{"compound": "PtPb4", "space_group": "Ccce", "method": "PET-MAD-S 1.6 (machine-learned potential)", "softest optical mode frequency at q = 0 (negative if unstable) [cm⁻¹]": 28.53}
{"compound": "TaMo3S8", "space_group": "P-6m2", "method": "GFN1-xTB (tight binding)", "softest optical mode frequency at q = 0 (negative if unstable) [cm⁻¹]": 12.82}
{"compound": "Zr2TiSiO8", "space_group": "Cmmm", "method": "rigid-ion Morse (force field)", "softest optical mode frequency at q = 0 (negative if unstable) [cm⁻¹]": -60.39}
{"compound": "RhCu5Al2", "space_group": "R-3m", "method": "PET-OMAD-S (machine-learned potential)", "softest optical mode frequency at q = 0 (negative if unstable) [cm⁻¹]": 74.06}